{"compound": "monoclinic HfO2", "space_group": "P21/c", "system": "Y on Hf's site next to interstitial Li, charge +1, spin 1/2, about C1 symmetry, nucleus: Hf with 7 O at 2.04 to 2.20 Å, 2.1 Å from the atom with the most spin", "method": "PBEsol on HSE06 geometries", "remark": "a lower, rearranged state exists; the isotropic part lacks core polarization", "isotropic ¹⁷⁷Hf hyperfine coupling a [MHz]": -13.7, "axial ¹⁷⁷Hf hyperfine coupling b (A∥ = a + 2b) [MHz]": -0.36}